Task: estimate the harmonic transition-state theory on rev-vdW-DF2 result for the reaction TiF4* + SiI3* → TiF3* + SiFI3* on Si-terminated C49-TiSi2(021) (axes a < c < b) (remark: this method missed its lab check on barriers; the surface itself rearranges; further bonds break past the saddle).
Answer: log10(k_rev/s⁻¹) at 300 °C, per site at unit coverages 11.4

Task: estimate the r2SCAN+rVV10 result for bis(ethylcyclopentadienyl)ruthenium adsorbed on a full inhibitor layer of butylphosphonic acid (bound by BuPO3H2 + OH* → PC4H10O3* + H2O; 4.7 per nm²) on a-Ta₂O₅ slab with 4.7 surface OH per nm² (simulation cell cross-section 1.27 nm²) (remark: not checked against measurements; one patch of a glass that a learned potential made; the slab has a lower form).
Answer: energy of molecular adsorption, with negative values meaning bound -0.73 eV

Q: What does r2SCAN+rVV10 give for the reaction Si-H + H2S → Si-SH + H2 of one molecule with one Si-H bond in hydrogenated amorphous silicon carbonitride (SiCN:H) with 39% H (modelled as Si36N22C28H54) (at one 1.5 Å bond picked for a low product, with the attacked Si bonded to 1 H, 1 N and 2 C, and the leaving H to 1 Si, with the molecule beside it, before it reacts) (remark: the glass is a bond-switching model)?
A: The net Bader charge of the silicon atom under attack is 2.83 e, the Bader effective charge of the departing H atom is -0.68 e, the Bader charge q of the S from the incoming molecule is 0.06 e and the net atomic charge of the transferred H from Bader analysis is -0.04 e.

Q: What does CCSD(T)//PBE0-D3(BJ) give for the gas-phase reaction [Al(SH)3]2 → 2 Al(SH)3 (remark: not checked against measurements)?
A: The dissociation enthalpy at 298 K is 134.8 kJ mol⁻¹.

Q: What does rev-vdW-DF2 give for CHCN surface species on a RuAl(100) slab with aluminum termination (remark: this method missed its lab check)?
A: The formation energy taking CH₄(g), NH₃(g) and H₂(g) as reference states is 2.78 eV.

Task: estimate the r2SCAN result for Au on Hf's site in monoclinic HfO2 in P21/c (net spin 0 μB at charge +1 and 1 μB at charge 0, in a metastable form at charge 0) (remark: one charge is never the lowest (negative U)).
Answer: configuration-coordinate difference ΔQ between the q = +1 and q = 0 equilibrium geometries 2.16 amu^½ Å and maximum ionic displacement between the +1 and 0 charge states 0.24 angstrom

Q: What does transition-state theory on HSE06-D3(BJ)//r2SCAN+rVV10 give for SiH4 adsorbed on Cl-covered Si₀.₅Ge₀.₅(100)-(2×1) in which both atoms of every dimer carry one Cl each (simulation cell cross-section 1.22 nm²) (remark: not checked against measurements; one random arrangement of the alloy)?
A: The Arrhenius activation energy for molecular desorption (250 °C) is 0.07 eV, the base-10 logarithm of the rate constant for desorption of the intact molecule in s⁻¹ at 150 °C is 12.2, the base-10 logarithm of the rate constant for desorption of the intact molecule in s⁻¹ at 250 °C is 12.4, the base-10 logarithm of the rate constant for desorption of the intact molecule in s⁻¹ at 350 °C is 12.4 and the base-10 logarithm of the rate constant for desorption of the intact molecule in s⁻¹ at 450 °C is 12.5.

Q: What does r2SCAN + T-matrix and Boltzmann transport give for W at a substitutional site in diamond (C) (charge q = 0, 2S = 2, n_def = 1×10²⁰ cm⁻³) (remark: this method missed its lab check; leaves out scattering by the defect's spin or reorientation)?
A: The average phonon-defect relaxation rate 1/τ at 4 THz, force-constant change only is 0.58 ns⁻¹, the average phonon-defect relaxation rate 1/τ at 6 THz, force-constant change only is 3.2 ns⁻¹, the average phonon-defect relaxation rate 1/τ at 8 THz, force-constant change only is 13 ns⁻¹, the average phonon-defect relaxation rate 1/τ at 12 THz, force-constant change only is 220 ns⁻¹, the average phonon-defect relaxation rate 1/τ at 16 THz, force-constant change only is 200 ns⁻¹ and the average phonon-defect relaxation rate 1/τ at 24 THz, force-constant change only is 120 ns⁻¹.

Task: estimate the HSE06 result for V_O defect in the interface region of a-HfO₂ on a-SiO₂ (5.5 Å from interface 1 on the amorphous HfO₂ side, bonded to 3 Hf atoms, E_F at the valence-band top of amorphous HfO₂, relative to molecular O₂) (remark: one site in one model; a lower structure may be missing; not checked against measurements).
Answer: E_form(q = +2) -1.69 eV

Q: What does PBE0-D3(BJ)//ωB97X-D3(BJ) give for gaseous NiFCl⁺ (quartet, cation of: chlorofluoronickel) (remark: the doublet is spin-contaminated, so the true gap may differ much; a ground state's spin is unsure)?
A: The electronic energy of the doublet relative to the quartet is 0.25 eV.

Q: What does rev-vdW-DF2 give for CCN* dissociation to C2* + N* on the RhAl(110) surface exposing both Al and Rh (remark: this method missed its lab check)?
A: The forward activation barrier from the adsorbed reactant is 1.95 eV.

Task: estimate the ωB97M-V//r2SCAN+rVV10 result for CO₂ on the fluorinated β-Ga₂O₃(010) surface carrying 2.9 terminal and 8.7 bridging F atoms per nm² (adsorbed as the whole molecule, 0.73 per square nanometre) (remark: not checked against measurements; the surface is metastable, as it has a lower form).
Answer: binding energy to the surface (negative if bound) -0.64 eV

Task: estimate the CCSD(T)//ωB97X-D3(BJ) result for the gas-phase dissociation GaCl2(OH) → GaCl2 + OH (remark: not checked against measurements).
Answer: D_0 4.35 eV

Task: estimate the RPBE//rev-vdW-DF2 result for the reaction CH2CH* → CH2C* + H* on Si-terminated tetragonal MoSi2(112) (remark: not checked against measurements; the surface itself rearranges).
Answer: reaction energy at infinite separation of the adsorbed species 0.10 eV

Task: estimate the ωB97M-V//ωB97X-D3(BJ) result for gaseous ReH (name: rhenium monohydride) (remark: not checked against measurements; includes a large, rough spin-orbit shift).
Answer: first VDE of the corresponding monoanion 0.63 eV

Task: estimate the optB86b-vdW on r2SCAN geometries result for Cu-site Mg in CuAl₂ in I4/mcm, #140 (remark: not checked against measurements).
Answer: solution energy of Mg relative to bulk Mg and bulk Cu 1.48 eV

Task: estimate the ωB97M-V/SMD//B3LYP-D4 with no outer waters result for aqueous [Ni(C6H5O7)(OH)(H2O)2]²⁻ (octahedral, triplet, ligand bound by 1 alcohol OH and 2 carboxyl O, protonated at coordinated alcohol O; ligand, in any protonation state: citrate).
Answer: minimum WBI of the Ni–O bonds to the ligand's carboxyl donor atoms 0.17, WBI_max for Ni–O(carboxyl) 0.18, Wiberg bond order from Ni to the ligand's alcohol OH 0.15, Ni–hydroxido Wiberg BO 0.27, Ni–O_w Wiberg bond index (min) 0.13 and maximum Ni–OH₂ Wiberg bond index 0.14

Q: What does r2SCAN+rVV10 give for an isolated Co adatom on a 1T-HfS₂ monolayer (adsorption only, no surface reaction) (remark: this method missed its lab check)?
A: The E_bind vs. free atom (> 0 if bound) is 3.54 eV.

Task: estimate the rev-vdW-DF2 result for a pseudomorphic Ta film on Zr(0001) (remark: the same calculation in r2SCAN+rVV10 missed its lab check on wetting; a layer relaxed to another structure in this method).
Answer: ΔE per atom for adding monolayer 1 from unstrained bulk metal (< 0 for wetting) 0.96 eV, per-atom energy of added monolayer 2 with the unstrained bulk metal as zero 0.13 eV, per-atom energy of added monolayer 3 with the unstrained bulk metal as zero 0.31 eV, first-monolayer wetting energy per unit area relative to the bulk metal (negative = wetting) 1.74 J/m2, cohesive energy per atom of the first monolayer on the substrate, including film–substrate bonding, vs. free atoms (positive = bound) 7.29 eV and energy per film atom to move the first monolayer from on top of the substrate to just below its top layer -0.51 eV

Q: What does HSE06 on r2SCAN geometries give for a Zn atom (neighbours O at 1.90, 2.00, 2.02 and 2.11 Å; H at 1.78 Å; nearest metal Ga at 2.83 Å; 1.78 Å from the defect) at interstitial H (charge 0; as H on metal; nearest metals Zn at 1.8 Å, Zn at 1.8 Å, Zn at 2.5 Å, Zn at 2.6 Å and Ga at 2.8 Å) in InGaZnO₄ in a low-density amorphous state at 5.53 g/cm³ (remark: a learned potential made the glass; the structure isn't a minimum in HSE06; the isotropic part lacks core polarization; this form is never the stable one in HSE06)?
A: The isotropic HFCC of ⁶⁷Zn is -59.2 MHz, the ⁶⁷Zn HFC tensor principal value of least magnitude is -41.8 MHz, the principal value of A(⁶⁷Zn) with the second-largest magnitude is -62.7 MHz and the ⁶⁷Zn hyperfine principal value (largest in magnitude) is -73.2 MHz.

Q: What does r2SCAN give for Al-site Ta in corundum (Al₂O₃) (most favourable atomic arrangement for each defect charge) (remark: the supercell may bias an open shell's anisotropy; not checked against measurements)?
A: The change in formation energy per unit tensile biaxial strain in the (001) plane for charge state +1 with the Fermi level at the valence band maximum is -176 meV/%, the lowest slope of formation energy vs. tensile strain among defect orientations, uniaxial stress along [100], charge +1, Fermi level at the valence band maximum is -78 meV/% and the maximum strain derivative of the defect formation energy over orientations, uniaxial tension along [100], charge state +1, Fermi level at the VBM is -40 meV/%.

Q: What does r2SCAN+rVV10 give for aluminum (110) surface, bare before adsorption, with 1.1 × 10¹⁴ N atoms/cm² adsorbed (0.90 nm^2 surface supercell) (remark: from a provisional projection)?
A: The arithmetic mean of the N-Al ICOHP over added N atoms bonded to 4 Al is -4.87 eV and the average covalent bond order ICOBI between N and Al for newly added N bonded to 4 Al is 0.56.

Q: What does ωB97M-V/C-PCM//B3LYP-D4 give for the reaction of Ge(SiH₃)(OH)₂–SiH₃ (model compound for SiGe) with HF and the H₃O⁺ ion that cleaves the Ge–Si linkage in water (reactants plus 3 explicit H2O, preformed etchant complex conc. 1 M, associative mechanism) (remark: this method missed its lab check)?
A: The free energy of the pre-reaction complex with respect to the isolated reactants at 25 °C is 3.4 kJ mol⁻¹, the first transition-state free energy with respect to infinitely separated reactants (germanium–fluorine bond formation and hydrogen transfer, 25 °C) is 4.7 kJ mol⁻¹, the free-energy difference at 25 °C (first intermediate, an adduct, minus separated reactants) is -8.5 kJ mol⁻¹, the ΔG(separated reactants → Int2) at 25 °C, with the bond cleaved and a new substituent on the central atom is 177.2 kJ mol⁻¹ and the G_rel of the product complex (25 °C, reference: infinitely separated reactants) is -31.9 kJ mol⁻¹.

Q: What does rev-vdW-DF2 give for a parallel bilayer of MoSe2 on WSe2 midway between AbA BcB and AbA CaC stacking (site order bottom to top, uppercase = anion, coherently strained layers) (remark: not checked against measurements; sensitive to the choice of valence shells)?
A: The total energy minus that of the AbA BcB stacking sequence is 17.46 meV per unit cell and the interlayer separation measured between the facing planes of atoms is 3.290 angstrom.

Task: estimate the r2SCAN-D4//ωB97X-D3(BJ) result for gaseous CuBr2⁺ (triplet, cation of: copper dibromide) (remark: the singlet is spin-contaminated, so the true gap is probably about twice this; a ground state's spin is unsure).
Answer: E_el(S = 0) − E_el(S = 1) 0.20 eV

Task: estimate the r2SCAN ΔSCF on r2SCAN+rVV10 geometries result for a Cl atom (bonded to Si of the surface; one of 3 alike) of reacted InCl3 (split into In (on Ni) and 3 × Cl (on Si)) on bare Pnma-NiSi(010) (shortest cell edge along b) (surface coverage 0.89 nm⁻²) (remark: not checked against measurements; the thin slab distorts; the surface is metastable, as it has a lower form; other products may be lower).
Answer: Cl 2p3/2 binding energy shift relative to Cl bonded to In in gas-phase InCl₃ (work function of the adsorbate-free surface added) -2.34 eV, initial-state contribution to the Cl 2p3/2 core-level shift relative to Cl bonded to In in gas-phase InCl₃, with the work function of the adsorbate-free surface added 0.12 eV and electronic relaxation part of the work-function-corrected chlorine 2p3/2 XPS shift vs. Cl attached to In in InCl₃ vapour (Φ of the adsorbate-free surface added) -2.46 eV

Q: What does ωB97X-D3(BJ) give for the gas-phase reaction Al(CH3)3 + HOSiH2OSiH2OH → Al(OSiH2OSiH2OH)(CH3)2 + CH4 (second reactant: a molecular model of a pair of neighbouring silanols; surface modeled: silica)?
A: The activation entropy ΔS‡ at 298 K and 1 bar for the singlet pathway from isolated reactants is -198.8 J/(mol K) and the ZPVE term in the enthalpy barrier for the singlet channel with respect to infinitely separated reactants is 0.1 kJ mol⁻¹.

Task: estimate the transition-state theory on r2SCAN+rVV10 result for bis(ethylcyclopentadienyl)ruthenium adsorbed on a full inhibitor layer of methanesulfonic acid (bound by MeSO3H → CH3SO3* + ½ H2; 5.7 per nm²) on bare Ru(0001) (1.57 nm² cell) (remark: not checked against measurements; the reference layer relaxed to a lower form; with estimated vibrations).
Answer: Arrhenius activation energy for molecular desorption (250 °C) 0.73 eV, log10 A (s⁻¹), molecular desorption, 250 °C 18.2, base-10 logarithm of the rate constant for desorption of the intact molecule in s⁻¹ at 150 °C 9.6, base-10 logarithm of the rate constant for desorption of the intact molecule in s⁻¹ at 250 °C 11.2 and base-10 logarithm of the rate constant for desorption of the intact molecule in s⁻¹ at 350 °C 12.4

Task: estimate the detailed balance with unit sticking on r2SCAN+rVV10//rev-vdW-DF2 result for (CH₃)₃CNH₂/Ni(111) (remark: the same calculation in rev-vdW-DF2 missed its lab check on binding energies).
Answer: log10 k_des(200 °C) in s⁻¹ 3.5, log10 k_des(300 °C) in s⁻¹ 5.9 and log10 k_des(400 °C) in s⁻¹ 7.5

Q: What does optB88-vdW//r2SCAN+rVV10 give for the reaction HCOOH → CHO2* + H* (by C-H scission) on pristine Mo(110) (simulation cell cross-section 1.12 nm²) (remark: r2SCAN+rVV10 missed its lab check on barriers)?
A: The transition-state energy relative to the adsorbed state is 0.49 eV and the E_TS − E(separated reactants) is -1.22 eV.

Task: estimate the r2SCAN result for vacancy-mediated Cu diffusion in TaN in P6̄m2, #187 (substituting for Ta, as a complex with a vacant Ta site) (remark: not checked against measurements).
Answer: binding energy of the solute–vacancy pair (positive values mean binding) 0.72 eV

Task: estimate the HSE06-D3(BJ)//r2SCAN+rVV10 result for the etch step (*N)2(*NH)Si(OCH3) + HF(g) + H2O(g) → (*N)2(*NH)SiF + CH3OH(g) + H2O(g) (HF replacing OCH3, with H2O as the proton's relay) on β-Si3N4(0001) with 6.0 NH2 and 6.0 NH per nm² (1.50 nm² cell) (remark: not checked against measurements).
Answer: ΔE_ads of the co-adsorbed reactant pair (negative if favorable) -1.24 eV, ΔE (separated reactants → separated products) -0.42 eV, ΔE (separated reactants → adsorbed products) -1.30 eV and ΔE_des for removal of both gas-phase products 0.88 eV